{"compound": "Al-terminated (001) surface of θ-CuAl₂ with one first-layer Al atom replaced by N", "system": "N moves off-site on relaxation", "method": "RPBE on rescaled rev-vdW-DF2 geometries", "remark": "the same calculation in rev-vdW-DF2 missed its lab check on pure metals; reference state: metastable, as a structure with a displaced host atom lies lower", "E_seg (vs. equivalent site 4.7 Å deep, negative when this site is preferred) [eV]": -0.42}
{"compound": "Ti-doped (101̄3)[12̄10] symmetric tilt grain boundary in hcp Ru", "system": "areal solute density 1.5 atoms/nm²", "method": "DFT-r2SCAN", "remark": "this method missed its lab check", "E_seg at the most stable site (reference: most stable site in bulk Ru, negative = bound) [eV]": -0.43}
{"compound": "OH-terminated amorphous SiO₂ (4.1 OH nm⁻²)", "system": "reaction O-H* + Ru(EtCp)2 → O-Ru(EtCp)* + EtCpH (Ru(EtCp)2 = bis(ethylcyclopentadienyl)ruthenium) at a full inhibitor layer of tris(dimethylamino)(methyl)silane (bound by SiMe(NMe2)3 + H* → SiC5H15N2* + C2H7N; 1.4 per nm²), 1.45 nm² supercell", "method": "ωB97M-V//r2SCAN+rVV10", "remark": "not checked against measurements; one patch of a glass that a learned potential made; the slab has a lower form", "apparent activation energy relative to the separated reactants [eV]": 1.69, "activation barrier from the adsorbed state [eV]": 2.71, "E(adsorbed products) − E(separated reactants) [eV]": 0.63, "reaction energy between isolated reactants and isolated products [eV]": 2.25}
{"compound": "breakdown of CCHC already adsorbed on cobalt (0001) into CHC* and adsorbed C", "method": "rev-vdW-DF2", "remark": "the barrier may be too low, as DFT didn't follow the whole path", "C···C distance in the TS, breaking bond [angstrom]": 2.02, "ν‡ (magnitude of the imaginary frequency, fixed slab) [cm^-1]": 191, "net adsorbate charge at the transition state from Bader analysis [e]": -1.20, "E_ZPE(TS) − E_ZPE(IS) [eV]": -0.07}
{"compound": "rutile TiO2 with 1 Al for Ti and 1 Ta for Ti in 8 formula units", "system": "lowest arrangement found, (001) film at 0% biaxial strain, space group Cm, the ideal rutile cell's axes a ≤ b", "method": "DFT-PBEsol", "remark": "not checked against measurements; undoped rutile TiO2 comes out much too soft; includes local shifts around the defects", "polar displacement parallel to a averaged over titanium sites [angstrom]": 0.024, "mean Ti polar displacement along the b axis [angstrom]": 0.024, "mean polar off-centring of titanium along the c axis [angstrom]": 0.036}
{"compound": "aqueous Ga(OH)₂(H₂O)-PH₂ + HCl reaction (Ga–P cleavage, GaP cluster model)", "system": "extra explicit H2O: 3, etchant: 1 mol/L, preassociated, pathway: metal binds incoming ligand first", "method": "r2SCAN-D4/SMD//B3LYP-D4", "remark": "this method missed its lab check; the vibrations don't confirm a saddle; includes the metal's uptake of water; the metal may hold too few waters", "first transition-state free energy referenced to the reactants at infinite separation (gallium–chlorine bond formation, 25 °C) [kJ/mol]": -11.9}
{"compound": "the aqueous cleavage of the Si-O bond of Si(OH)3-OB(OH)3⁻ (a cluster model of borosilicate glass) by water", "system": "3 further explicit waters, in pure water, associative path", "method": "ωB97M-V/C-PCM//B3LYP-D4", "remark": "this method missed its lab check", "ΔG‡ at 25 °C (maximum rise in G from the reactants or any prior minimum) [kJ/mol]": 118.1, "base-10 logarithm of the per-bond Eyring rate (s⁻¹) in neat water at 25 °C": -7.9}
{"compound": "gas-phase dissociation Ru(acac)2(CO)⁺ → Ru(acac)(CO) + acac⁺ (rearranged)", "system": "acac: acetylacetonato", "method": "ωB97M-V//ωB97X-D3(BJ)", "remark": "not checked against measurements", "reaction energy for dissociation at 0 K [eV]": 5.03}